r²SCAN run on Sr7Si21N32 (Pm), neutral point defect V_Si, Si-rich finished: defect formation energy = 0.6 eV
HSEsol run on InAl3N4 (Pmn2_1) finished: mean atomic volume = 11 Å³ per atom
a learned potential, on a structure that the potential relaxed and DFT didn't run on NaGe2Ta4S8 (Pm) finished: equilibrium volume V0 from ML force field relaxation only (no DFT relaxation) = 19.53 Å³ per atom, formation energy from a machine-learning potential on its own relaxed structure without DFT relaxation = -1.053 eV atom⁻¹, ML-potential decomposition energy (negative if stable, structure relaxed by the potential and not by DFT) = 69 meV per atom
r²SCAN run on CaGe2O5 (C2/c) finished: weighted surface energy of the Wulff shape = 0.61 J m⁻², percentage of total facet area from the dominant form in the equilibrium morphology = 64 %, Wulff shape flatness = 2.87, crystal elongation from the Wulff construction = 1.29, Wulff crystal sphericity = 0.70, formation energy ΔEf for a 5 nm crystallite = -2.129 eV atom⁻¹
r²SCAN+U run on Cr4Sb2O9 (C2/c) finished: shear modulus G = 73 GPa, Young's modulus = 183 GPa
r²SCAN run on FeCo3Pt2 (P2/c) finished: maximum local magnetic moment = 3.13 Bohr magnetons, Js = 1.47 T, absolute value of the spin polarization at EF = 63 %, energy advantage of parallel spin alignment over the best alternative arrangement = 73 meV per magnetic atom
HSE06 run on RbNaGe2O5 (P2_1/c) finished: computed energy gap = 4.9 eV
r²SCAN run on HfFeP (Pnma) finished: heat of formation = -0.9 eV atom⁻¹
r²SCAN run on LiCuI2 (I-42d) finished: computed energy gap = 2.7 eV
r²SCAN run on CrTiN2 (R-3m) finished: mass density = 5.79 g/cm³, signed distance to the hull of all other phases (positive above) = 29 meV per atom, cohesive energy = 5.81 eV atom⁻¹, density of states at the Fermi level = 0.25 per eV per atom
r²SCAN run on HfPt5Al2 (I4/mmm) finished: mass density = 16.53 g/cm³, signed distance to the hull of all other phases (positive above) = 22 meV per atom, cohesive energy = 6.35 eV atom⁻¹, density of states at the Fermi level = 0.14 per eV per atom
r²SCAN run on cubic Laves phase lanthanum dialuminide (Fd-3m), (100) slab finished: surface energy γ = 1.2 J m⁻²
r²SCAN+D4 run on yttrium(III) telluride (Y2Te3) (C2/m) finished: mass density = 5.33 g/cm³, signed distance to the hull of all other phases (positive above) = 57 meV per atom
DD-r²SCANH with spin-orbit coupling run on alpha-lithium gallate (R-3m) finished: smallest vertical gap relative to the band gap Eg, both from DD-r2SCANH = 0.20 eV
r²SCAN+rVV10 run on Hf5Pt2Cu3In3Pb2 (Cm) finished: mass density = 12.09 g/cm³, signed distance to the hull of all other phases (positive above) = 53 meV per atom, cohesive energy = 5.26 eV atom⁻¹
r²SCAN run on LaPd6ThSe4S4 (P23) finished: shear modulus G = 27 GPa, Young's modulus = 75 GPa
r²SCAN+rVV10 run on Bi4SeS2 (R-3m) finished: mean atomic volume = 29 Å³ per atom
r²SCAN run on ThCuPO (P4/nmm) finished: heat of formation = -2.2 eV atom⁻¹
r²SCAN run on Li3Ca9Nd3Mg34Zn9 (R3m) finished: mass density = 2.71 g/cm³, signed distance to the hull of all other phases (positive above) = 33 meV per atom, density of states at the Fermi level = 0.48 per eV per atom
r²SCAN run on CsLuAu2Sb2 (P-3m1) finished: net spin moment = 0.0 Bohr magnetons per atom
r²SCAN run on Mg4Ga2N (I4_1/amd), (112) slab finished: surface energy γ = 1.1 J m⁻²
r²SCAN+rVV10 run on K2Pt2V2OS7 (Pmn21) finished: compression modulus = 24 GPa
r²SCAN run on RhCu12Ga3 (P4/mmm), (114) slab, slab: large finished: meta-GGA (r2SCAN) adsorption energy for *H = -0.64 eV, E_ads of CH3 (r2SCAN) = 0.65 eV, r2SCAN adsorption energy of H relative to that of CH3 = -1.29 eV
r²SCAN run on Hf2Sn (P63/mmc) finished: shear modulus G = 60 GPa, Young's modulus = 155 GPa